Crystal & System & Method & Remark & ¹⁷O QCC (C_Q) [MHz] \\
\hline
amorphous In-Zn oxide (In:Zn = 2:1) & O atom (bonded to 4 In at 2.06 to 2.30 Å), defect-free, quenched sample 7 & LAK on r2SCAN geometries & such values missed their lab check; a learned potential made the glass & 1.80 \\